Calculated properties

polar orthorhombic (Pca21) HfO2 with Nd on 18.8% of the cation sites and compensating vacancies on 4.69% of the O sites (stress-free, one quasi-random Hf26Nd6O61 cell, single domain, axis 1 the long one and 3 along the polarization as counted from fluorite) was studied in DFT-r2SCAN (remark: not checked against measurements; the polar phase is strongly distorted), where its piezoelectric strain constant d$_{33}$ equals -1.1 pm/V, its piezoelectric strain constant d$_{31}$ equals -2.5 pm/V, its piezoelectric strain constant d$_{32}$ equals -0.6 pm/V, its piezoelectric strain constant d$_{15}$ equals 1.4 pm/V, its piezoelectric strain constant d$_{24}$ equals 5.1 pm/V and its d$_{33,f}$ with in-plane substrate clamping, along c equals -2.10 pm/V.

wurtzite AlN with Zn on 6.25% of the cation sites and compensating vacancies on 2.08% of the N sites (stress-free, one quasi-random Al45Zn3N47 cell, single domain) was studied in DFT-r2SCAN (remark: the same calculation in r2SCAN+rVV10 missed its lab check), where its piezoelectric strain constant d$_{33}$ equals 5.6 pm/V, its piezoelectric strain constant d$_{31}$ equals -2.2 pm/V, its piezoelectric strain constant d$_{15}$ equals -2.7 pm/V and its d$_{33,f}$ with in-plane substrate clamping, along c equals 4.29 pm/V.